Computed values

Formula & Symmetry & System & Functional & Theoretical bandgap energy [eV] \\
\hline
trigonal Ga$_{4}$Se$_{3}$S & P3m1, no. 156 & +2% uniaxial strain parallel to [1$\bar{1}$00] & HSE06@PBE & 1.42 \\